DFT results

Within DFT (PBEsol), the (100) surface plane of AuSn (space group Pnma) (t_film = 8.7 Å) is found to have an average nearest-neighbour interatomic distance of 2.752 Å, a film thickness t from the outermost nuclear positions of 6.849 Å and a shortest interatomic contact of 2.735 Å.